{"compound": "low-density a-InGaZnO4 model with ρ = 4.75 g·cm⁻³", "system": "Zn atom (bonded to 4 O; 3.60 Å from the defect) at an O vacancy (charge +2; the missing O was bonded to 3 In and 1 Ga; nearest metals In at 2.0 Å, Ga at 2.2 Å, In at 2.4 Å, In at 2.8 Å and Zn at 3.5 Å)", "method": "r2SCAN", "remark": "not checked against measurements; a learned potential made the glass; without the cell's charged background, about 0.2 eV higher per unit of positive charge; with the core hole its sign may differ", "initial-state Zn 1s binding-energy shift (relative to its element's mean in the defect-free film) [eV]": 0.31, "initial-state Zn 1s binding-energy shift (relative to the same atom without the defect) [eV]": 0.02}
{"compound": "MeCN adsorbed on α-cristobalite SiO2(101) with 4.9 single silanols per nm²", "system": "coverage 0.61 per nm², intact", "method": "r2SCAN+rVV10", "remark": "this method missed its lab check", "adsorption energy (negative if bound) [eV]": -0.70}
{"compound": "HfCp2Cl2 adsorbed on hydroxylated monoclinic HfO2(-111), with 2.3 terminal OH and 2.3 bridging OH per nm²", "system": "coverage 0.76 per nm², intact", "method": "r2SCAN+rVV10", "net Bader charge on the adsorbate [e]": 0.00, "vacuum level shift on adsorption [eV]": -0.24}
{"compound": "H/Ru(0001) (1 ML, fcc hollow)", "system": "C atom (in C9H24NO3Si, which has no bond to the surface; bonded to 2 H, O and C; 4.1 Å above the adsorbate-free surface's top heavy atom; one of 2 alike) of reacted (3-aminopropyl)triethoxysilane (turned into C9H24NO3Si (with H from the slab, with no bond to the surface)), coverage 0.63 per nm²", "method": "RPBE ΔSCF on r2SCAN+rVV10 geometries", "remark": "not checked against measurements; other products may be lower; the hole is probably overscreened in this small cell", "core-level C 1s binding-energy shift (relative to C bonded to 2 H, O and C in gaseous APTES, after adding the adsorbate-free surface's work function) [eV]": 0.39}
{"compound": "amorphous Si3N4 with 4.3 NH2 and 4.3 NH per nm²", "system": "reaction [C5H9O2]* + Hf(NMe2)4 → NMe2* + [C5H9O2]Hf(NMe2)3 (Hf(NMe2)4 = tetrakis(dimethylamido)hafnium) at a full inhibitor layer of pivalic acid (bound by tBuCOOH + NH2* → C5H9O2* + NH3; 3.4 per nm²), less one molecule per cell,, 1.16 nm² cell", "method": "optB88-vdW//r2SCAN+rVV10", "remark": "not checked against measurements; from a constrained structure, not a true saddle; its edge-sharing tetrahedra may be unusually reactive; one patch of a glass that a learned potential made; the slab has a lower form", "transition-state energy (relative to the separated reactants) [eV]": 2.70, "activation barrier (from the adsorbed state) [eV]": 3.77}
{"compound": "isomerization of adsorbed cyclo[SiSiSi] to adsorbed open-chain SiSiSi on the (321) surface of molybdenum", "method": "rev-vdW-DF2", "remark": "this method missed its lab check; an adsorbate's atoms are at most weakly bonded to each other; the saddle has no imaginary mode on a rigid slab", "activation barrier from the adsorbed reactant [eV]": 0.08}
{"compound": "SrRh2P2", "space_group": "#139", "system": "r2SCAN structure", "method": "LAK + Boltzmann transport with a constant relaxation time", "remark": "the same calculation in r2SCAN missed its lab check on Hall coefficients for a constant mean free path; the mean Hall coefficient's sign depends on the scattering that is assumed", "ordinary weak-field Hall coefficient at 295 K (negative if electron-like) (field along a) [×10⁻¹⁰ m³/C]": 0.302, "ordinary weak-field Hall coefficient at 295 K (negative if electron-like) (field along c) [×10⁻¹⁰ m³/C]": 0.455, "ordinary weak-field Hall coefficient at 295 K (negative if electron-like) (averaged over directions) [×10⁻¹⁰ m³/C]": 0.353}
{"compound": "reaction [Sn(C2H3N3)(H2O)3]²⁺ ⇌ [Sn(C2H3N3)(OH)(H2O)2]⁺ + H⁺ in aqueous solution", "system": "ligand, in any protonation state: 1,2,4-triazole", "method": "DLPNO-CCSD(T)/CBS//B3LYP-D4 plus ωB97M-V/SMD solvation with no outer waters and a literature proton hydration energy", "remark": "the same calculation in ωB97M-V/SMD missed its lab check; the method's mean absolute error on like measurements is 4.4 log units", "pKa at 25 °C": 0.3}
{"compound": "a-Al2O3 (7.2 OH/nm²)", "system": "reaction Mo(cht)(CO)3 → Mo(cht)(CO)2* + CO (Mo(cht)(CO)3 = tricarbonyl(cycloheptatriene)molybdenum) at a full inhibitor layer of bis(dimethylamino)dimethylsilane (bound by SiMe2(NMe2)2 + H* → SiC4H12N* + C2H7N; 1.8 per nm²), 1.11 nm² cell, gas at 10 Pa", "method": "transition-state theory on rev-vdW-DF2//r2SCAN+rVV10", "remark": "not checked against measurements; from a constrained structure, not a true saddle; one patch of a glass that a learned potential made; the constraint may raise the top; the slab has a lower form; with estimated vibrations", "log10 of the rate constant of the reaction from the adsorbed state in s⁻¹ (250 °C)": -13.0}
{"compound": "ZrO2 (zirconium(IV) oxide)", "space_group": "#137", "system": "Co_i defect", "method": "HSE06", "distance from the Co atom to its nearest neighbour, O (charge 0) [Å]": 2.03, "distance from the Co atom to its nearest neighbour, O (charge -1) [Å]": 2.05}
{"compound": "single P_Sc defect 4.8 Å beneath the Sc-terminated ScSi(010) surface", "system": "axes c < a < b, P relaxes off the site", "method": "BEEF-vdW on rescaled rev-vdW-DF2 geometries", "remark": "the same calculation in rev-vdW-DF2 missed its lab check on pure metals", "substitution energy (P taken from gaseous PH3 minus 3/2 H2, Sc returned to solid Sc) [eV]": 2.79}
{"compound": "hydroxylated β-Ga2O3(010), with 5.8 terminal OH and 5.8 bridging OH per nm², after replacing 2.9 OH per nm² by Br", "system": "1.37 nm² cell", "method": "rev-vdW-DF2//r2SCAN+rVV10", "shift of the vacuum level from the unmodified surface (against the potential deep in the slab) [eV]": 0.85}
{"compound": "IrSi", "space_group": "Pnma", "system": "interstitial Ir", "method": "r2SCAN", "remark": "not checked against measurements; the perfect crystal would probably distort at 0 K; a lower path may exist; the crystal distorts easily, so it may depend on the cell", "migration volume (along a) [Å³]": 2.0, "Vineyard attempt frequency (along a) [THz]": 42, "magnitude of the saddle's imaginary frequency (along a) [THz]": 2.0}
{"compound": "rock salt ZnO with Na on 25% of the cation sites and Ga on 25% of the cation sites", "system": "stress-free, one quasi-random Zn24Na12Ga12O48 cell", "method": "r2SCAN", "remark": "the same calculation in r2SCAN+rVV10 missed its lab check", "energy relative to the wurtzite phase [meV per formula unit]": -5.3}
{"compound": "gas-phase ligand-exchange reaction AlF3 + SiH2Cl2 → AlClF2 + SiH2ClF", "method": "transition-state theory with Eckart tunneling on ωB97M-V//ωB97X-D3(BJ)", "remark": "not checked against measurements; overstated, as the saddle lies below the reactants", "log10 of the reaction probability per collision (100 °C, high-pressure limit)": -2.6, "log10 of the reaction probability per collision (200 °C, high-pressure limit)": -3.1, "log10 of the reaction probability per collision (300 °C, high-pressure limit)": -3.4, "log10 of the reaction probability per collision (400 °C, high-pressure limit)": -3.6}
{"compound": "polar o-ZrO2 with 3.12% of the cations replaced by Zn and 1.56% of the O sites left vacant as compensation", "system": "(111) film at 0% biaxial strain, one quasi-random Zr31ZnO63 cell", "method": "r2SCAN+rVV10", "remark": "not checked against measurements", "theoretical band gap (counting any defect levels) [eV]": 3.86}